Calculated properties

Task: estimate the PBEsol result for the neutral yttrium vacancy in Y2C electride (36-atom host supercell).
Answer: density of electronic states g(E) within roughly 0.4 eV on either side of the Fermi level 0.808 states/eV per atom

Task: estimate the BEEF-vdW result for tungsten substituting for antimony (site 1 of 2) in Bi2Y6Sb3Te [P-1, #2] (1 in every 9 substituted).
Answer: density of electronic states g(E) within roughly 0.4 eV on either side of the Fermi level 0.319 states/eV per atom

Task: estimate the HSE06 result for Ir3S8 (iridium sulfide) [R-3, #148].
Answer: density of electronic states g(E) within roughly 0.4 eV on either side of the Fermi level 0.177 states/eV per atom

Q: What does r2SCAN+rVV10 give for LaVN2 (lanthanum vanadium nitride) [P31, #144]?
A: The density of electronic states g(E) within roughly 0.4 eV on either side of the Fermi level is 0.584 states/eV per atom.